Q: What does harmonic transition-state theory on rev-vdW-DF2 give for the decomposition AlH2Cl* → AlHCl* + H* over Al-terminated γ-TiAl(110) (remark: this method missed its lab check on barriers)?
A: The base-10 logarithm of the per-site reverse rate constant in s⁻¹ at 300 °C and unit coverages is 9.1 and the log10 of the reactive uptake coefficient per gas-surface collision at T = 300 °C is 0.0.

Task: estimate the r²SCAN+rVV10 result for a top Si atom (originally bonded to 4 O) carrying 4 CH3COO (the surface has 4 H on its O atoms) on amorphous SiO2 with 1.4 free OH per nm² (1.45 nm² cell) (remark: a state may be metastable; another bridge of the slab opens too; one patch of a glass that a learned potential made; the site is in a strained three-membered ring; the surface is metastable, as it has a lower form).
Answer: q_Bader(Si) 3.34 e, Q_Bader(ligands, total) -3.31 e, outward displacement Δz of the silicon atom 1.84 Å, shortest Si–surface bond length 1.67 Å and number of remaining Si–surface bonds 1

Task: estimate the r²SCAN+rVV10 result for Cl/Cu(100) with 1.0 Cl atoms nm⁻² adsorbed on the originally clean surface (1.01 nm² cell) (remark: from a provisional projection).
Answer: pre-modification mean ICOHP of the Cu-Cu back bonds that survive, at surface Cu that becomes bonded to 1 added Cl -0.91 eV and ⟨ICOHP⟩ of intact Cu–Cu backbonds, after modification, surface Cu with 1 added Cl -0.85 eV

Task: estimate the r2SCAN meta-GGA result for a hydrogen interstitial defect (H_i) in beta-Si3N4 (net spin 1 μB at charge 0 and 0 μB at charge -1, in a metastable form at charge -1) (remark: one charge is never the lowest (negative U); one vibration describes it poorly; such values missed their lab check).
Answer: SHR in charge state 0, from the geometry of charge state -1 34, 1D effective phonon energy ħΩ, charge 0, 0/-1 CCD 52 meV, SHR in charge state -1, from the geometry of charge state 0 16, 1D effective phonon energy ħΩ, charge -1, 0/-1 CCD 94 meV and emission linewidth at 0 K for electron capture by the 0 charge state 0.44 eV

Q: What does r2SCAN meta-GGA give for the zinc-hydrogen pair (Zn_Al–H_i) in AlN (charge 0) (remark: such values missed their lab check)?
A: The initial-state N 1s core-level shift ΔEB with respect to the perfect crystal for the atom at 1.9 Å from the defect centre is 0.82 eV, the initial-state N 1s core-level shift ΔEB with respect to the perfect crystal for the atom at 2.1 Å from the defect centre is -0.17 eV, the N 1s binding-energy shift from the defect-free crystal in the initial-state approximation (average of 2 atoms 2.2 Å from the defect center) is -0.17 eV and the initial-state N 1s core-level shift ΔEB with respect to the perfect crystal for the atom at 3.3 Å from the defect centre is 0.34 eV.

Task: estimate the r²SCAN + Boltzmann transport with a constant mean free path result for LuNi4P2 [P42/mnm] (r2SCAN structure) (remark: this method missed its lab check; the bands' parts of the mean Hall coefficient nearly cancel, so unequal scattering could change even its sign).
Answer: Hall carrier concentration nH at 295 K (from the magnitude of the mean RH) 3.04 ×10²² cm⁻³ and Hall mobility per nanometre of carrier mean free path (T = 295 K) 1.24 cm2/V·s

Q: What does r2SCAN meta-GGA give for an O atom (bonded to 3 Ga; 3.38 Å from the defect) at interstitial H (charge -1; as H on metal; nearest metals Zn at 1.6 Å, Ga at 2.6 Å, Ga at 2.7 Å, Ga at 3.1 Å and Ga at 3.1 Å) in a-In–Ga–Zn–O with cation ratio In:Ga:Zn = 2:3:1 (remark: not checked against measurements; a learned potential made the glass; usually not the lowest form at this charge; without the cell's charged background, about 0.2 eV higher per unit of positive charge; with the core hole its sign may differ)?
A: The initial-state O 1s core-level binding energy shift relative to the O average in the defect-free film is -0.18 eV and the initial-state contribution to the O 1s binding energy shift, referenced to the same atom with no defect present is -0.15 eV.

Q: What does HSE06 on r²SCAN geometries give for a Ga atom (bonded to 3 O and 1 H; to 4 O without the defect; 1.90 Å from the defect) at an O vacancy holding two H (charge +2; as one H on metal and a hydroxyl; the missing O was bonded to 2 Ga and 1 Zn; nearest metals Ga at 1.7 Å, Ga at 1.9 Å, In at 4.0 Å, Ga at 4.0 Å and Zn at 4.2 Å) in low-density a-InGaZnO4 model with ρ = 5.24 g·cm⁻³ (remark: such values missed their lab check; a learned potential made the glass)?
A: The ⁷¹Ga NMR quadrupolar coupling parameter C_Q is 41.1 MHz.

Task: estimate the HSE06 on r²SCAN geometries result for an O atom (bonded to 3 Ga at 1.80 to 1.99 Å) in a-In-Ga-O (cation ratio In:Ga = 1:1) (defect-free, quenched sample 1) (remark: such values missed their lab check; a learned potential made the glass).
Answer: oxygen-17 quadrupolar coupling C_Q 5.38 MHz

Task: estimate the r²SCAN with HSE06 band edges result for a nickel interstitial defect (Ni_i) in ordered Ga0.125Al0.875N [Cm] (an ordered alloy) (remark: a lower state may be missing; a charge may not be stable).
Answer: q_min (lowest stable charge state) -2 e

Q: What does HSEsol give for a K-for-Zn substitution in ZnO (lowest-energy structure taken separately for each charge) (remark: not checked against measurements)?
A: The P_min (q = 0), lowest principal value of the elastic dipole tensor Pij (P > 0 for expansion) is 11.8 eV, the median of the three elastic dipole tensor eigenvalues for the defect with charge 0 (positive when the crystal tends to expand) is 12.8 eV and the largest principal value of the elastic dipole tensor in charge state 0 (positive for lattice expansion) is 14.5 eV.

Task: estimate the PBEsol ΔSCF on HSE06 geometries result for an N atom (bonded to 1 H at 1.01 Å and 3 Ga at 1.96 to 1.97 Å; bonded to the added H; 3.7 Å into the GaN from the interface at the Ga face (0001) of GaN) at interstitial H (charge +1; 4.7 Å into the GaN from the interface at the Ga face (0001) of GaN) in a stack of GaN/SiO2 heterostructure formed on the polar surfaces of GaN (remark: atoms' shifts narrowly missed their lab check; one small model of the interface).
Answer: change in the same atom's N 1s binding energy on introducing the defect 1.09 eV, initial-state N 1s binding energy shift relative to the same atom in the defect-free structure 0.75 eV and final-state (screening) contribution to the N 1s binding energy shift relative to the same atom in the defect-free structure 0.34 eV